Computed values

## beta-Si3N4 [P63/m], C on N's site, on the N site with 3 Si neighbours at a mean 1.74 Å, net spin 1 μB at charge 0 and 0 μB at charge -1, in a metastable form at charge 0
HSE06 hybrid DFT results
mass-weighted structural difference ΔQ = (Σ mi ΔR_i²)^½ between charge states 0 and -1: 0.91 amu^½ Å
maximum atomic displacement between charge states 0 and -1: 0.07 Å

## wurtzite GaN [P63mc], Sb on N's site, net spin 1 μB at charge +3 and 2 μB at charge +2
DD-r2SCAN results
remark: the spin is unsure
mass-weighted structural difference ΔQ = (Σ mi ΔR_i²)^½ between charge states +3 and +2: 6.90 amu^½ Å
maximum atomic displacement between charge states +3 and +2: 0.62 Å

## Si-I, Mg_Si defect, net magnetization 1 μB (q = -1), 0 μB (q = -2)
r2SCAN meta-GGA results
mass-weighted structural difference ΔQ = (Σ mi ΔR_i²)^½ between charge states -1 and -2: 1.19 amu^½ Å
maximum atomic displacement between charge states -1 and -2: 0.12 Å

## zinc-blende Si0.5Ge0.5, Tc_Si defect, ordered-alloy cell, N↑ − N↓ equivalent to 1 μB with defect charge 0 and 0 μB with defect charge -1
r2SCAN meta-GGA results
mass-weighted structural difference ΔQ = (Σ mi ΔR_i²)^½ between charge states 0 and -1: 0.80 amu^½ Å
maximum atomic displacement between charge states 0 and -1: 0.04 Å